DFT-r2SCAN gives BaZn5 [Cmcm] an rms Fermi velocity of 0.57 ×10⁶ m/s, an ω_log of 11 meV, a coupling-weighted RMS phonon energy of 14 meV, an EPC constant λ × second moment of the phonon energy ⟨ω²⟩ of 84 meV², a median phonon energy weighted by α²F(ω)/ω of 12 meV and a phonon cutoff energy of 30 meV.
PBEsol with spin–orbit coupling predicts that intermetallic WMo3 [P2/m] has an rms Fermi velocity of 0.84 ×10⁶ m/s, an ω_log of 22 meV, a coupling-weighted RMS phonon energy of 24 meV, an EPC constant λ × second moment of the phonon energy ⟨ω²⟩ of 210 meV², a median phonon energy weighted by α²F(ω)/ω of 23 meV and a phonon cutoff energy of 34 meV.
DFT-r2SCAN gives intermetallic Mg2Tl [P-62m] an rms Fermi velocity of 0.84 ×10⁶ m/s, an ω_log of 8.5 meV, a coupling-weighted RMS phonon energy of 14 meV, an EPC constant λ × second moment of the phonon energy ⟨ω²⟩ of 100 meV², a median phonon energy weighted by α²F(ω)/ω of 7.0 meV and a phonon cutoff energy of 30 meV.
DFT-r2SCAN gives LaPdCuGe2 (lanthanum palladium copper germanide) [I-4m2] an rms Fermi velocity of 0.77 ×10⁶ m/s, an ω_log of 12 meV, a coupling-weighted RMS phonon energy of 15 meV, an EPC constant λ × second moment of the phonon energy ⟨ω²⟩ of 88 meV², a median phonon energy weighted by α²F(ω)/ω of 12 meV and a phonon cutoff energy of 28 meV.
DFT-r2SCAN gives SrNiGe3 (strontium nickel germanide) [I4mm] an rms Fermi velocity of 0.70 ×10⁶ m/s, an ω_log of 16 meV, a coupling-weighted RMS phonon energy of 18 meV, an EPC constant λ × second moment of the phonon energy ⟨ω²⟩ of 130 meV², a median phonon energy weighted by α²F(ω)/ω of 16 meV and a phonon cutoff energy of 30 meV.
DFT-r2SCAN gives LaCoSi3 (lanthanum cobalt silicide) [I4mm] an rms Fermi velocity of 0.50 ×10⁶ m/s, an ω_log of 25 meV, a coupling-weighted RMS phonon energy of 29 meV, an EPC constant λ × second moment of the phonon energy ⟨ω²⟩ of 330 meV², a median phonon energy weighted by α²F(ω)/ω of 25 meV and a phonon cutoff energy of 45 meV.
DFT-r2SCAN predicts that intermetallic La2Mg4RuAg [Amm2] has an rms Fermi velocity of 0.35 ×10⁶ m/s, an ω_log of 11 meV, a coupling-weighted RMS phonon energy of 15 meV, an EPC constant λ × second moment of the phonon energy ⟨ω²⟩ of 110 meV², a median phonon energy weighted by α²F(ω)/ω of 9.7 meV and a phonon cutoff energy of 34 meV.
DFT-r2SCAN predicts that C14 SrMg2 [P63/mmc] has an rms Fermi velocity of 0.50 ×10⁶ m/s, a total density of states at EF (spin up + spin down) of 0.61 per eV per atom, an electron–phonon coupling constant λ of 0.24, an electron-phonon coupling parameter for transport of 0.24, a λtr-weighted median phonon energy of 18 meV and a phonon energy at which the cumulative resistivity at 77 K reaches 50% of its total of 15 meV.
DFT-r2SCAN gives metallic silver (Ag) an rms Fermi velocity of 1.49 ×10⁶ m/s, an ω_log of 12 meV, a coupling-weighted RMS phonon energy of 14 meV, an EPC constant λ × second moment of the phonon energy ⟨ω²⟩ of 26 meV², a median phonon energy weighted by α²F(ω)/ω of 13 meV and a phonon cutoff energy of 21 meV.
DFT-r2SCAN gives Nb4AlC3 (niobium aluminum carbide) [P63/mmc] an rms Fermi velocity of 0.41 ×10⁶ m/s, an ω_log of 30 meV, a coupling-weighted RMS phonon energy of 42 meV, an EPC constant λ × second moment of the phonon energy ⟨ω²⟩ of 650 meV², a median phonon energy weighted by α²F(ω)/ω of 25 meV and a phonon cutoff energy of 82 meV.